Simulation summary

At the B3LYP level, ordered CdS0.5Te0.5 in No. 156 (+3% biaxial strain in (0001), no Poisson relaxation) shows a calculated band gap of 1.10 eV.